DFT results

| formula | space group | system | theory | remark | result |
|---|---|---|---|---|---|
| 4H-CSi | - | C–F complex (CSi–FC), 4H polytype, charge 0, spin 1/2, on the hexagonal site of Si and the quasi-cubic site of C, about Cs symmetry, nucleus: Si with 4 C at 1.89 to 1.93 Å, 3.02 Å from the atom with the most spin, mean of 2 alike | PBEsol on HSE06 geometries | - | Voronoi atomic spin population ρ 0.014 electrons |
| C-doped Si3Ge (P-4m2, 0.521% of Si sites substituted, 1.9×10²⁰ cm⁻³) | - | ordered alloy, supercell with periodic neutral dopants, site neighbouring 4 Si, lattice constants from r2SCAN for the undoped host, -42m site, no spin-orbit | TASK on r2SCAN geometries | the same calculation in HSE06 missed its lab check; another form is close in energy, and other methods may prefer it | theoretical dopant-induced band-gap change ΔEg between host-derived band edges -0.007 eV |
| orthorhombic (Pca2_1) Hf0.5Zr0.5O2(001) ferroelectric capacitor with Ti-terminated TiN(111) electrodes at zero bias | - | 8 cation planes thick, ordered alloy, rock-salt TiN strained to fit the film, abrupt single-domain model, polarization counted from cubic fluorite, with Ru in place of the metal of the electrode's first plane at its top interface | TASK on r2SCAN+rVV10 geometries | not checked against measurements; such voltages were far off in lab checks, mostly with the wrong sign | built-in potential at zero displacement field (top minus bottom electron barrier) 1.34 V |
| α-cristobalite SiO2(101) slab bearing 4.9 single silanols (≡Si-OH) per square nanometer of surface | - | band of the O-H stretch of hydrogen-bonded OH bonded to Hf and Si (one mode per cell) at the reacting site before the step O-HfCl3* + H2 → O-HfHCl2* + HCl (earlier: HfCl4 binds at O-H and loses Cl as HCl), supercell cross-section 1.6 nm² | PBEsol | - | average length of the stretching bonds 0.998 angstrom |
| interstitial O near the interface of amorphous Al2O3 on amorphous InGaZn4O7 | - | 5.7 Å into the amorphous InGaZn4O7 from interface 1, bonded to 1 Ga + 2 Zn at charge +1, bonded to 3 Ga at charge -2 | HSE06 | one site in one model; the defect moves or rebonds away from this site; its depth differs with its charge | spin-only total magnetic moment of the supercell, charge state -2 0.00 μB; closest-neighbor bond length of the O atom, to Ga, charge state -2 1.852 angstrom; IAO charge on the oxygen atom (q = -2) -0.78 e |
| dissociation of adsorbed Ir(CH2CHCH2)(CO)3 into adsorbed Ir(CH2CCH2)(CO)3 and H on H-precovered Ir(211) (5.5 H atoms per nm²) | - | cell cross-section 1.82 nm^2 | harmonic transition-state theory on RPBE//rev-vdW-DF2 | may be too fast, as any rise to the separated fragments isn't counted | log10 of the unblocked reaction probability per gas-surface encounter at 300 °C (no blocking by the layer) -3.0 |
| wurtzite AlN | - | Si–Y complex (SiAl–YAl), lowest-energy configuration for each charge state | r2SCAN | not checked against measurements | algebraically smallest eigenvalue of Pij, the elastic dipole tensor, in the 0 charge state (positive if the crystal expands) 12.6 eV; median of the three elastic dipole tensor eigenvalues for the defect with charge 0 (positive when the crystal tends to expand) 13.0 eV; elastic dipole tensor, max. principal value (q = 0, > 0 for expansion) 17.4 eV |
| one Cd atom on suspended single-layer 1H-WS2 with two adjacent S2 double vacancies, each an empty column | - | - | rev-vdW-DF2 on r2SCAN+rVV10 geometries | not checked against measurements | through-plane migration barrier across the sheet from the landing site 3.18 eV |
| antipolar Pbca-ZrO2 with 6.25% of the host cations replaced by barium and 12.5% by tantalum | - | zero stress, one Zr26Ta4Ba2O64 special quasirandom structure (SQS) | r2SCAN | not checked against measurements | ΔE vs. Pca2_1 -10.8 meV per formula unit |
| the reaction Rh(cod)(Cp)* + O* → Rh(cyclo[CCH2CH2CHCHCH2CH2CH])(Cp)* + OH* on Rh(100) | - | cod: 1,5-cyclooctadiene | rev-vdW-DF2 | - | length of the breaking C-H bond in the transition state 1.38 angstrom; forming H-O bond distance at the TS 1.27 angstrom; absolute value of the transition-state imaginary frequency, frozen slab 1438 1/cm; net Bader charge on the adsorbate in the activated complex -0.42 e; zero-point energy correction to the forward activation energy -0.13 eV |
| carbon interstitial (C_i) in the vicinity of the Al2O3–4H-SiC(0001) interface | - | 0.6 Å into the amorphous Al2O3 from interface 2, the C face, (000-1), of 4H-SiC against Al2O3, bonded to 1 C + 1 O at charge +2, bonded to 1 Al + 1 C + 1 O at charge -4 | HSE06 | one site in one model; a metastable level; includes a wider rearrangement of the stack; not converged with the cell's size; this method missed its lab check; includes rebonding | mass-weighted distortion ΔQ (-1/-2) 21.1 amu^½ Å |
| Si | P6_3/mmc | hexagonal-diamond structure, in tension along [10-10], other stresses relaxed | RPBE | - | σ_true (tension, ε = 15%) 17.4 GPa; σ_true (tension, ε = 17.5%) 18.4 GPa; σ_true (tension, ε = 20%) 18.7 GPa; σ_true (tension, ε = 22.5%) 18.8 GPa; σ_true (tension, ε = 25%) 18.6 GPa; σ_true (tension, ε = 27.5%) 18.1 GPa |
| rhombohedral AlLaO3 | R-3c | H interstitial (H_i), charge -1, Ci symmetry, local vibrational mode: the highest of 3 | HSE06 at r2SCAN's lattice | - | harmonic mode frequency ω (80-site supercell, Brillouin zone sampled at one point) 2087 1/cm |
| an extra Ir atom in hydrogenated amorphous silicon carbide (SiC:H) with 42% H | - | Fermi level at mid-gap | r2SCAN | not checked against measurements; the glass is a bond-switching model; no lower charge was tried | energetically favored charge state -1 e |
| amorphous In-Ga-Zn oxide (In:Ga:Zn = 3:2:1) | - | Ga atom (bonded to 5 O; 3.98 Å from the defect) at an O vacancy holding one H (charge +1; as H on metal; the missing O was bonded to 2 In, 1 Ga and 1 Zn; nearest metals Ga at 1.8 Å, Zn at 2.1 Å, In at 2.2 Å, In at 2.5 Å and In at 3.4 Å) | HSE06 on r2SCAN geometries | such values missed their lab check; a learned potential made the glass | C_Q(⁷¹Ga) -14.1 MHz |
| Si3Ti5 | P6_3/mcm | bound Cl–vacancy pair, with the vacancy on the Si site,, Cl neighboring 9 Ti and 2 Si, vacancy creation included, reference states: Cl2(g) for added Cl, elemental silicon for removed Si | PBEsol on rescaled r2SCAN geometries | not checked against measurements | dissolution energy neglecting zero-point vibrations 1.28 eV; ΔE_sol (with r2SCAN ZPE correction) 1.30 eV |